Calculated properties

GaNi2Ti2 [P4/mbm, #127] / r2SCAN / unscreened plasma energy of free electrons 3.78 eV / least unscreened plasma energy over polarisations 2.31 eV / lowest plasmon 15.93 eV / sunlight absorbed by an opaque piece 40 % / daylight through a 10 nm film 17 % / width of hyperbolic range 0.00 eV
Cu2YCa [Amm2, #38] / r2SCAN / unscreened plasma energy of free electrons 3.82 eV / least unscreened plasma energy over polarisations 3.07 eV / lowest plasmon 11.50 eV / plasmonic quality −ε1/ε2 at 633 nm 1.2 / sunlight absorbed by an opaque piece 32 % / daylight through a 10 nm film 44 %
Al2Au3Sr3 [Cmcm, #63] / r2SCAN / unscreened plasma energy of free electrons 2.59 eV / least unscreened plasma energy over polarisations 1.71 eV / lowest plasmon 8.65 eV / plasmonic quality −ε1/ε2 at 633 nm 0.57 / sunlight absorbed by an opaque piece 38 % / daylight through a 10 nm film 35 %
Ga4Mg4Ca3 [Immm, #71] / r2SCAN / unscreened plasma energy of free electrons 3.91 eV / least unscreened plasma energy over polarisations 3.46 eV / lowest plasmon 12.13 eV / sunlight absorbed by an opaque piece 39 % / daylight through a 10 nm film 17 % / width of hyperbolic range 0.00 eV
TaTi5C5 [C2/m, #12] / r2SCAN / unscreened plasma energy of free electrons 3.34 eV / least unscreened plasma energy over polarisations 3.16 eV / lowest plasmon 22.65 eV / sunlight absorbed by an opaque piece 48 % / daylight through a 10 nm film 30 % / width of hyperbolic range 0.00 eV
In4As3Se [I-42m, #121] / r2SCAN+rVV10 / unscreened plasma energy of free electrons 3.53 eV / least unscreened plasma energy over polarisations 3.39 eV / lowest plasmon 1.25 eV / width of clear window above plasmon 0.96 eV / sunlight absorbed by an opaque piece 65 % / daylight through a 10 nm film 69 %
MgCoB [P4/nmm] / r2SCAN / unscreened plasma energy of free electrons 3.96 eV / least unscreened plasma energy over polarisations 2.99 eV / lowest plasmon 11.54 eV / plasmonic quality −ε1/ε2 at 633 nm 0.17 / sunlight absorbed by an opaque piece 43 % / daylight through a 10 nm film 29 %
Ga3Ba2Ge5 [P-4m2, #115] / r2SCAN / unscreened plasma energy of free electrons 5.51 eV / least unscreened plasma energy over polarisations 1.09 eV / lowest plasmon 12.11 eV / sunlight absorbed by an opaque piece 37 % / daylight through a 10 nm film 19 % / width of hyperbolic range 0.63 eV
AgAuSnSe4 [Imma] / r2SCAN+rVV10 / unscreened plasma energy of free electrons 2.34 eV / least unscreened plasma energy over polarisations 2.00 eV / lowest plasmon 16.15 eV / sunlight absorbed by an opaque piece 62 % / daylight through a 10 nm film 53 % / width of hyperbolic range 0.00 eV
Ti2NbAu [P4/mmm] / r2SCAN / unscreened plasma energy of free electrons 5.06 eV / least unscreened plasma energy over polarisations 4.20 eV / lowest plasmon 12.23 eV / plasmonic quality −ε1/ε2 at 633 nm 0.26 / sunlight absorbed by an opaque piece 38 % / daylight through a 10 nm film 23 %
Bi4SnIn6 [P-6m2, #187] / r2SCAN+rVV10 / unscreened plasma energy of free electrons 4.50 eV / least unscreened plasma energy over polarisations 3.67 eV / lowest plasmon 11.57 eV / plasmonic quality −ε1/ε2 at 633 nm 0.85 / sunlight absorbed by an opaque piece 20 % / daylight through a 10 nm film 13 %
SrZnGa3 [I4mm] / r2SCAN / unscreened plasma energy of free electrons 5.74 eV / least unscreened plasma energy over polarisations 4.18 eV / lowest plasmon 12.77 eV / plasmonic quality −ε1/ε2 at 633 nm 0.19 / sunlight absorbed by an opaque piece 38 % / daylight through a 10 nm film 21 %
ZnPt3Sr3 [Cmcm, #63] / r2SCAN / unscreened plasma energy of free electrons 3.27 eV / least unscreened plasma energy over polarisations 2.83 eV / lowest plasmon 10.48 eV / plasmonic quality −ε1/ε2 at 633 nm 0.17 / sunlight absorbed by an opaque piece 47 % / daylight through a 10 nm film 43 %
PtPd5La2 [Pbam, #55] / r2SCAN / unscreened plasma energy of free electrons 4.35 eV / least unscreened plasma energy over polarisations 4.17 eV / lowest plasmon 1.05 eV / width of clear window above plasmon 0.47 eV / sunlight absorbed by an opaque piece 53 % / daylight through a 10 nm film 18 %
AlAuPdMn [F-43m, #216] / r2SCAN / unscreened plasma energy of free electrons 7.40 eV / lowest plasmon 12.81 eV / plasmonic quality −ε1/ε2 at 633 nm 2.1 / sunlight absorbed by an opaque piece 29 % / daylight through a 10 nm film 58 % / mean interband ε2 from 800 to 2500 nm 17
AlYSi [P-6m2, #187] / r2SCAN / unscreened plasma energy of free electrons 2.16 eV / least unscreened plasma energy over polarisations 2.09 eV / lowest plasmon 15.29 eV / sunlight absorbed by an opaque piece 43 % / daylight through a 10 nm film 20 % / width of hyperbolic range 0.00 eV